First-principles data

## iron(II,III) sulfide (No. 227)
LDA results
remark: doubtful
electronic density of states near the Fermi level (within about 0.4 eV): 1.021 states/eV per atom
DOS spin polarization near EF: -32.42 %
highest spin moment of any atom: 1.122 μB

## Ca4YScTe6 (C2/m)
WC results
electronic density of states near the Fermi level (within about 0.4 eV): 0.462 states/eV per atom

## Re2STe3 (No. 164)
r²SCAN+rVV10 results
electronic density of states near the Fermi level (within about 0.4 eV): 0.793 states/eV per atom

## Pd3In (No. 166)
LDA results
electronic density of states near the Fermi level (within about 0.4 eV): 0.769 states/eV per atom

## Hf2Mo3VC6 (No. 156)
r²SCAN+SOC results
electronic density of states near the Fermi level (within about 0.4 eV): 0.427 states/eV per atom

## LaNdRh4Pt6 (No. 71)
r²SCAN results
electronic density of states near the Fermi level (within about 0.4 eV): 0.947 states/eV per atom
DOS spin polarization near EF: 23.44 %
highest spin moment of any atom: 3.218 μB

## BaSrNi2O6 (No. 225)
rev-vdW-DF2+SOC results
remark: doubtful
electronic density of states near the Fermi level (within about 0.4 eV): 1.067 states/eV per atom

## Ta4CoSi (No. 97)
PBEsol results
electronic density of states near the Fermi level (within about 0.4 eV): 0.833 states/eV per atom

## VCu4 (No. 12)
HSE06 results
remark: not the ground state
electronic density of states near the Fermi level (within about 0.4 eV): 0.236 states/eV per atom
highest spin moment of any atom: 2.398 μB

## Ta10CoIr (C2/m)
PBEsol results
remark: doubtful: it relaxed to a cell whose proportions differ from the given one's by over 8%
electronic density of states near the Fermi level (within about 0.4 eV): 0.747 states/eV per atom
DOS spin polarization near EF: 2.83 %
maximum zone-centre phonon frequency ω_max of the modelled cell: 199.7 cm⁻¹
highest spin moment of any atom: 0.669 μB
ΔH_mix relative to Ta5Ir (Cmmm) and Ta5Co (Cmmm): 3.992 meV/atom

## YbLuCo4 (No. 119)
optB88-vdW results
remark: 4f moments left out
electronic density of states near the Fermi level (within about 0.4 eV): 1.292 states/eV per atom
DOS spin polarization near EF: -35.64 %
highest spin moment of any atom: 0.775 μB

## Pd3RuSi8 (No. 221)
MS-B86bl results
remark: doubtful
electronic density of states near the Fermi level (within about 0.4 eV): 0.224 states/eV per atom

## BaZn2Bi2 (No. 69)
HSEsol results
electronic density of states near the Fermi level (within about 0.4 eV): 0.218 states/eV per atom

## Ti4CuZn (P4/mmm)
TM results
electronic density of states near the Fermi level (within about 0.4 eV): 0.852 states/eV per atom

## Ta2AlW6Ti3 (No. 44)
r²SCAN+SOC results
electronic density of states near the Fermi level (within about 0.4 eV): 0.882 states/eV per atom

## WMo2AlC2 (P63/mmc)
PBEsol results
electronic density of states near the Fermi level (within about 0.4 eV): 0.646 states/eV per atom
shear modulus (VRH average): 114.3 GPa
Hill Young's modulus EH: 295.9 GPa
single-crystal elastic constant C11: 399.6 GPa
single-crystal elastic constant C12: 169.0 GPa
single-crystal elastic constant C13: 159.7 GPa